Task: estimate the HISS result for the F-decorated V_O near the interface between the (001) face of monoclinic HfO$_2$ and amorphous SiO$_2$ (z = 0.8 Å into m-HfO$_2$, with z = 0 at interface 2) (remark: one site in one model; shallow levels aren't counted; includes a wider rearrangement of the stack).
Answer: thermodynamically stable charge state at E$_F$ = E$_{VBM}$ of monoclinic HfO$_2$ 1 e and stable charge state at E$_F$ = E$_{CBM}$ of monoclinic HfO$_2$ -1 e